First-principles data

Compound; Symmetry; Functional; Remark; Energy of formation [eV/atom]
Au3GeS4; Pmn21; r²SCAN-L; doubtful: it includes the strain energy of another functional's geometry; -0.04
Ag2Zn2F7; C2/m; r²SCAN; doubtful: it includes the strain energy of another functional's geometry; -1.89
tetragonal Zr3TiPt4Pd8; I4/mmm; HSE; -; -1.02
tetragonal Sr2Ca2Sb2Te; I4/mmm; r²SCAN; -; -1.15
InHSe; P-1; rev-vdW-DF2; -; -0.30
CdRhF6; R-3; SevenNet-0 (machine-learned potential); -; -1.74
monoclinic YTaN2O; P2_1/c; r²SCAN; doubtful: it includes the strain energy of another functional's geometry; -2.25
tetragonal Mn2CuCoSe4; P-42m; MACE-MPA-0 (machine-learned potential); -; -0.32
Na2AgAsS4; I-4; PET-MAD-S 1.6 (machine-learned potential); -; -0.67
Fe6GaSn; P-6m2; SevenNet-l3i5 (machine-learned potential); -; -0.09
orthorhombic RbKAuBr4; Pmmm; DFT-LDA; doubtful: it includes the strain energy of another functional's geometry; -1.30
orthorhombic Mg2Ni2Al; Immm; DFT-LDA; doubtful: it includes the strain energy of another functional's geometry; -0.29